r2SCAN gives a LaCu3(010) slab [Cmcm] (slab: large) a r2SCAN-calculated fluorine adsorption energy ΔE_F of -2.833 eV.
r2SCAN predicts that MnAl5 [P-62m] has a volume of 14.9 Å3/atom.
r²SCAN+rVV10 gives zinc-blende MgSe [F-43m] an energy of the self-trapped hole level above the valence band maximum of 0.68 eV and an EST(h⁺) of 0.115 eV.
r²SCAN+rVV10 gives Mg2Sn3O8 [P6_3mc] a formation energy of -2.21 eV atom⁻¹.
HSE06 gives CdGa4P4S [R3m] (wavelength: 589) a real part of the complex refractive index at 589 nm from HSE06 bands of 3.01 and a HSE06 birefringence at 589 nm of 0.001.
r2SCAN gives LaGd2Ni9 [R-3m] a formation energy of -0.30 eV atom⁻¹.
r2SCAN gives a PdCrW2O8(010) slab [Cmmm] a surface energy of 0.43 J/m2.
r²SCAN+rVV10 gives LaCrO4 [P21/c] a formation energy of -2.89 eV atom⁻¹.
r²SCAN+rVV10 gives NaLi2Bi [Fm-3m] a volume of 20.8 Å3/atom.
HSE06 gives SrCuTeF [P4/nmm] a calculated energy band gap of 2.54 eV.
r²SCAN+rVV10 predicts that 1T'-TaTe2 [C2/m] has a surface energy γ of the lowest-energy face in its most stable termination of 0.22 J/m2 and an electron work function for the energetically most favorable surface orientation and termination of 4.93 eV.
r2SCAN gives Hf2GeC [P6_3/mmc] a calculated energy band gap of 0.00 eV.
HSE06 gives Sc3BO6 [Cmc21] a calculated Eg (direct) of 5.64 eV.
r2SCAN predicts that a hexagonal Mn5Si3(10-10) slab [P6_3/mcm] has a WF of 4.73 eV.
r2SCAN predicts that LiCaAsO4 [Cmcm] has a volume of 12.6 Å3/atom.
r2SCAN predicts that WIr31 [Pm-3m] has a formation energy of -0.03 eV atom⁻¹.